Simulation summary

r2SCAN gives Cu2InGaSe4 (I-4) a mean phonon frequency (Cu) of 116 cm-1, a mean phonon frequency (In) of 123 cm-1, a mean phonon frequency (Ga) of 170 cm-1 and a mean phonon frequency (Se) of 159 cm-1.
r2SCAN predicts that Ga2O4Pb (Ama2, no. 40) has a mean phonon frequency (Pb) of 80 cm-1, a mean phonon frequency (Ga) of 251 cm-1 and a mean phonon frequency (O) of 438 cm-1.
r2SCAN gives Al13Mn4Si4 (F-43m, no. 216) a mean phonon frequency (Mn) of 247 cm-1, a mean phonon frequency (Al) of 245 cm-1 and a mean phonon frequency (Si) of 319 cm-1.
r²SCAN+U predicts that LiCrCl4 (Imma) has a mean phonon frequency (Li) of 262 cm-1, a mean phonon frequency (Cr) of 243 cm-1 and a mean phonon frequency (Cl) of 191 cm-1.
r2SCAN gives CdF8K6 (Fm-3m, no. 225) a mean phonon frequency (K) of 137 cm-1, a mean phonon frequency (Cd) of 132 cm-1 and a mean phonon frequency (F) of 214 cm-1.
r2SCAN gives O4Sn3 (P42/mbc, no. 135) a mean phonon frequency (Sn) of 155 cm-1 and a mean phonon frequency (O) of 406 cm-1.
r²SCAN+rVV10 predicts that Sb4Th3 (I-43d, no. 220) has a mean phonon frequency of 106 cm-1, a Debye temperature of the mean phonon frequency of 202 K, a widest phonon gap of 10 cm-1, a zero point energy of 19.6 meV/atom and an isochoric specific heat at 298 K of 0.144 J/(g K).
r2SCAN predicts that CuN6O12PbTl2 (Fmmm, no. 69) has a mean phonon frequency (Tl) of 32 cm-1, a mean phonon frequency (Pb) of 71 cm-1, a mean phonon frequency (Cu) of 167 cm-1, a mean phonon frequency (N) of 708 cm-1 and a mean phonon frequency (O) of 415 cm-1.
r2SCAN gives AgLaOTe (P4/nmm, no. 129) a mean phonon frequency (Ag) of 73 cm-1, a mean phonon frequency (La) of 125 cm-1, a mean phonon frequency (O) of 340 cm-1 and a mean phonon frequency (Te) of 100 cm-1.
r²SCAN+rVV10 predicts that FOP (P21, no. 4) has a mean phonon frequency (P) of 432 cm-1, a mean phonon frequency (O) of 481 cm-1 and a mean phonon frequency (F) of 319 cm-1.
r²SCAN+rVV10 gives AgSb2Se3Te (R-3m, no. 166) a mean phonon frequency (Ag) of 85 cm-1, a mean phonon frequency (Sb) of 94 cm-1, a mean phonon frequency (Te) of 85 cm-1 and a mean phonon frequency (Se) of 118 cm-1.
r²SCAN+U gives AgCoF8Ni2 (Cmmm, no. 65) a mean phonon frequency of 257 cm-1, a Debye temperature of the mean phonon frequency of 492 K, a widest phonon gap of 0 cm-1, a zero point energy of 47.7 meV/atom and an isochoric specific heat at 298 K of 0.593 J/(g K).
r2SCAN gives thiospinel Cr4CuFeS8 a mean phonon frequency (Cu) of 134 cm-1, a mean phonon frequency (Fe) of 204 cm-1, a mean phonon frequency (Cr) of 229 cm-1 and a mean phonon frequency (S) of 272 cm-1.
r2SCAN gives CaF8Mg2Zn (Cmmm, no. 65) a mean phonon frequency (Ca) of 254 cm-1, a mean phonon frequency (Mg) of 330 cm-1, a mean phonon frequency (Zn) of 186 cm-1 and a mean phonon frequency (F) of 287 cm-1.
r²SCAN+U predicts that manganotantalite (MnO6Ta2) has a mean phonon frequency (Mn) of 187 cm-1, a mean phonon frequency (Ta) of 181 cm-1 and a mean phonon frequency (O) of 461 cm-1.
r²SCAN+rVV10 predicts that BaSnS2 (P21/c) has a mean phonon frequency (Ba) of 84 cm-1, a mean phonon frequency (Sn) of 105 cm-1 and a mean phonon frequency (S) of 204 cm-1.
r²SCAN+U predicts that La2CoTiO6 (P21/c) has a mean phonon frequency (La) of 126 cm-1, a mean phonon frequency (Co) of 215 cm-1, a mean phonon frequency (Ti) of 319 cm-1 and a mean phonon frequency (O) of 385 cm-1.
r2SCAN gives monoclinic HfMo2O8 (C2/c, no. 15) a mean phonon frequency (Hf) of 153 cm-1, a mean phonon frequency (Mo) of 290 cm-1 and a mean phonon frequency (O) of 463 cm-1.
r2SCAN gives rhombohedral FNdO a mean phonon frequency (Nd) of 148 cm-1, a mean phonon frequency (O) of 406 cm-1 and a mean phonon frequency (F) of 268 cm-1.
r2SCAN predicts that O9P3Ru (P-1, no. 2) has a mean phonon frequency (Ru) of 243 cm-1, a mean phonon frequency (P) of 636 cm-1 and a mean phonon frequency (O) of 544 cm-1.
r2SCAN predicts that Heusler MnPd2Sn has a mean phonon frequency (Pd) of 97 cm-1, a mean phonon frequency (Mn) of 164 cm-1 and a mean phonon frequency (Sn) of 129 cm-1.
r2SCAN predicts that BeCu2S4Si (I-42m, no. 121) has a mean phonon frequency (Cu) of 127 cm-1, a mean phonon frequency (Be) of 443 cm-1, a mean phonon frequency (Si) of 375 cm-1 and a mean phonon frequency (S) of 292 cm-1.
r²SCAN+rVV10 gives Ag2GeHgSe3Te (Cm, no. 8) a mean phonon frequency (Ag) of 75 cm-1, a mean phonon frequency (Hg) of 53 cm-1, a mean phonon frequency (Ge) of 187 cm-1, a mean phonon frequency (Te) of 109 cm-1 and a mean phonon frequency (Se) of 145 cm-1.
r²SCAN+U gives Ba3Mn2HfO9 (P63/mmc) a mean phonon frequency (Ba) of 109 cm-1, a mean phonon frequency (Mn) of 340 cm-1, a mean phonon frequency (Hf) of 165 cm-1 and a mean phonon frequency (O) of 410 cm-1.